Q: What does harmonic transition-state theory on optB88-vdW//rev-vdW-DF2 give for cyclo[C(CH2CH3)(O)CHCHCHCH]* → cyclo[C(CH2CH3)(O)CHCCHCH]* + H* on Ir(100) (remark: the same calculation in rev-vdW-DF2 missed its lab check on barriers)?
A: The log10 of the forward rate constant in s⁻¹ at 200 °C is 4.4, the log10 of the forward rate constant in s⁻¹ at 300 °C is 5.9, the log10 of the forward rate constant in s⁻¹ at 400 °C is 7.1 and the log10 of the reverse rate coefficient in s⁻¹ per surface site at 300 °C, for unit coverages of the reacting species is 8.0.

Task: estimate the rev-vdW-DF2 result for solid In3(C2H6Sb)3(Me)6 (C2H6Sb has SMILES [CH3][Sb-][CH3]) (molecular crystal, space group P21/c, 4 formula units per primitive cell) (remark: this method missed its lab check on differences between like compounds; melting and decomposition are ignored; this method overstates metal-organics' vapor pressures, on average over tenfold; a very soft mode may overstate the entropy and pressure; this functional's sublimation energies depend on the pseudopotentials).
Answer: log₁₀[p_vap(50 °C)/Pa] -1.2

Q: What does BEEF-vdW on rescaled rev-vdW-DF2 geometries give for outward O diffusion at TiSi(210) (Si/Ti termination) (axes b < c < a, the most weakly bound atom of an adsorbed layer of 10.3 O atoms/nm² (10 per cell), with the others left on the surface, from its most stable site 2.15 to 4.3 Å deep to that up to 2.15 Å deep) (remark: not checked against measurements)?
A: The overall classical barrier height (ZPE excluded) is 0.56 eV.

Q: What does PBEsol + spin-orbit coupling + Landauer transport give for the (31-44) twin boundary in WC-type WC (remark: the same calculation in r2SCAN missed its lab check on pure metals' clean boundaries)?
A: The ASR (area-specific resistance) is 5.84 fΩ m², the mean electron reflection probability is 61.6 % and the Landauer conductance per unit cross-sectional area is 0.1055 ×10¹⁵ S/m².